Computed values

crystal	space group	system	theory	remark	result
tetragonal HfRh₂Co	P4/mmm	-	PBEsol	doubtful: it relaxed to a cell whose proportions differ from the given one's by over 8%	density of states within about 0.4 eV of the Fermi level 1.178 states/eV per atom; spin polarisation near the Fermi level -11.83 %; largest spin moment on one atom 0.399 μB
tetragonal YAuBi₂	P4/mmm	bismuth-site lead, substitution level 1/16	PBEsol	-	density of states within about 0.4 eV of the Fermi level 0.471 states/eV per atom
cubic HfRh₂Zn	Fm3̄m	neutral rhodium on the hafnium site, supercell of 32 atoms	r2SCAN+SOC	-	density of states within about 0.4 eV of the Fermi level 0.342 states/eV per atom
orthorhombic Zr₃Ga₅	Cmcm	-	r2SCAN	-	density of states within about 0.4 eV of the Fermi level 0.358 states/eV per atom